Calculated properties

Q: What does r²SCAN-D4//ωB97X-D3(BJ) give for the gas-phase dissociation TaHF4 → TaF4 + H (remark: not checked against measurements)?
A: The bond dissociation energy at 0 K is 2.89 eV.

Q: What does r²SCAN-D4//ωB97X-D3(BJ) give for the gas-phase dissociation Ru(OMe)3 → Ru(OMe)2 + OCH3 (remark: not checked against measurements)?
A: The bond dissociation energy at 0 K is 2.89 eV.

Task: estimate the B2GP-PLYP-D3(BJ)//ωB97X-D3(BJ) result for the gas-phase dissociation TaI2 → TaI + I (remark: not checked against measurements; includes a large, rough spin-orbit shift; a ground state's spin is unsure).
Answer: bond dissociation energy at 0 K 4.16 eV

Q: What does r²SCAN-D4//ωB97X-D3(BJ) give for the gas-phase dissociation GeMe3(iPr) → GeMe3 + iPr (remark: not checked against measurements)?
A: The bond dissociation energy at 0 K is 2.82 eV.

Task: estimate the B2GP-PLYP-D3(BJ)//ωB97X-D3(BJ) result for the gas-phase dissociation B(SiH3)3 → B(SiH3)2 + SiH3 (remark: not checked against measurements).
Answer: bond dissociation energy at 0 K 3.44 eV

Task: estimate the CCSD(T)//ωB97X-D3(BJ) result for cleavage of the CFCl₂–F bond in gas-phase CF₂Cl₂ (remark: not checked against measurements).
Answer: bond dissociation energy at 0 K 4.90 eV

Q: What does r²SCAN-D4//ωB97X-D3(BJ) give for the gas-phase dissociation SiH2F → SiH2 + F (remark: not checked against measurements)?
A: The bond dissociation energy at 0 K is 5.67 eV.

Task: estimate the r²SCAN-D4//ωB97X-D3(BJ) result for the gas-phase dissociation GeH2(NMe3) → GeH(NMe3) + H (remark: not checked against measurements).
Answer: bond dissociation energy at 0 K 2.94 eV

Q: What does ωB97M-V//ωB97X-D3(BJ) give for the gas-phase atomization of MnBr to Mn + Br (remark: not checked against measurements; includes a large, rough spin-orbit shift)?
A: The bond dissociation energy at 0 K is 2.67 eV.

Task: estimate the CCSD(T)//ωB97X-D3(BJ) result for the gas-phase dissociation BMeI2 → BMeI + I (remark: not checked against measurements).
Answer: bond dissociation energy at 0 K 3.44 eV

Task: estimate the r²SCAN-D4//ωB97X-D3(BJ) result for the gas-phase dissociation Hf(OEt)2 → Hf(OEt) + OEt (remark: not checked against measurements; a structure keeps a stray imaginary mode).
Answer: bond dissociation energy at 0 K 4.84 eV

Task: estimate the PBE0-D3(BJ)//ωB97X-D3(BJ) result for the gas-phase dissociation GeMe3(NMe2) → GeMe2(NMe2) + CH3 (remark: not checked against measurements).
Answer: bond dissociation energy at 0 K 3.17 eV

Task: estimate the PBE0-D3(BJ)//ωB97X-D3(BJ) result for the reaction AlCl₂(NiPr₂)(g) → AlCl₂(g) + NiPr₂(g) (remark: not checked against measurements).
Answer: bond dissociation energy at 0 K 3.73 eV

Task: estimate the CCSD(T)//ωB97X-D3(BJ) result for the gas-phase dissociation IO → O + I (remark: not checked against measurements).
Answer: bond dissociation energy at 0 K 2.22 eV

Q: What does CCSD(T)//ωB97X-D3(BJ) give for cleavage of the CrBr₃–O bond in gas-phase CrOBr₃ (remark: not checked against measurements; some of this molecule's thresholds have a large triples correction)?
A: The bond dissociation energy at 0 K is 4.53 eV.

Q: What does ωB97M-V//ωB97X-D3(BJ) give for the gas-phase dissociation W(CO)(N2) → W(N2) + CO (remark: not checked against measurements; includes a large, rough spin-orbit shift; a ground state's spin is unsure)?
A: The bond dissociation energy at 0 K is 0.95 eV.